Simulation summary

* Cs2GeF6(110) covered by Y3Al5O12(110): r2SCAN+rVV10 with HSE06 band edges valence band discontinuity ΔEv (positive if higher in the film) 3.32 eV, conduction band discontinuity ΔEc (positive if higher in the film) 0.77 eV
* MoSe2(0001) with a Bi2Te3(0001) overlayer: r2SCAN+rVV10 W_sep 0.27 J m⁻², shortest distance across the interface 3.67 angstrom, interface dipole potential step ΔV -0.03 eV
* GeS(100) with a hexagonal MoTe2(0001) overlayer: r2SCAN+rVV10 W_sep 0.36 J m⁻², shortest distance across the interface 3.54 angstrom, interface dipole potential step ΔV -0.09 eV
* GaAs/Ge(110) heterojunction with Si replacing an interfacial Ge atom, areal density 1.46 × 10¹⁴ cm⁻²: HSE06 hybrid DFT energy of segregation from the germanium interior to the interface -0.04 eV, change in ΔEv and ΔEc (GaAs − Ge) -0.02 eV
* Na3P(0001) covered by Pb2ZrTiO6(110) [perovskite (100)]: r2SCAN+rVV10 with HSE06 band edges valence band discontinuity ΔEv (positive if higher in the film) -2.09 eV
* N-terminated diamond(111) contacted by C49-TiSi2: r2SCAN meta-GGA specific interfacial energy 4.18 J m⁻²
* AlSb/Al0.125Ga0.875As0.25Sb0.75 heterojunction grown on InAs(001): HSE06+SOC conduction band discontinuity ΔEc (positive if higher in the second layer) -0.596 eV, valence band discontinuity ΔEv (positive if higher in the first layer) -0.304 eV, theoretical Eg(first layer) 1.419 eV, theoretical Eg(second layer) 0.519 eV
* t-ZrO2(100) with an AlN(11-20) overlayer: r2SCAN+rVV10 W_sep 1.85 J m⁻², shortest distance across the interface 1.79 angstrom, interface dipole potential step ΔV 1.39 eV
* O_N at the Pd(001)/GaN(0001) interface, areal density 1.42 × 10¹⁴ cm⁻²: r2SCAN meta-GGA (remark: the cell has a built-in field; a lone dopant may differ; an idealized interface; this method failed its lab check on Si and Ge) Schottky barrier height for electrons, φBn 1.21 eV, hole barrier height 1.14 eV
* SrTiO3(110) with a CoF2(100) overlayer: r2SCAN+rVV10 W_sep 1.88 J m⁻², shortest distance across the interface 1.94 angstrom, interface dipole potential step ΔV 1.17 eV
* a-SiO2/largely crystalline HfO2 with a dipole layer of mixed oxide, 50% Lu plus 50% P: r2SCAN with HSE06's opening (remark: a learned potential made the glass) theoretical electronic band gap of the slab model 4.967 eV
* amorphous Mg0.8La0.2O1.1 on GaN: r2SCAN with hybrid band edges (remark: a learned potential made the glass) valence band offset (barrier for holes) 1.336 eV